First-principles data

Formula; System; Functional; Remark; Quadrupole coupling C_Q of ¹⁷O [MHz]; Field-gradient asymmetry η
amorphous In-Ga-Zn oxide (In:Ga:Zn = 2:1:1); "O atom (bonded to 2 In and 1 Ga; 3.30 Å from the defect) at an O vacancy (charge 0; the missing O was bonded to 4 In; nearest metals In at 1.7 Å, In at 1.9 Å, In at 2.4 Å, In at 2.7 Å and In at 3.6 Å)"; r2SCAN; "such values missed their lab check; a learned potential made the glass"; 5.77; 0.38
amorphous In-Ga-Zn-O (In:Ga:Zn = 1:1:2); O atom (bonded to 2 In, 1 Ga and 1 Zn at 1.90 to 2.25 Å), no defects, quench #1; r2SCAN; "such values missed their lab check; a learned potential made the glass"; 4.07; 0.17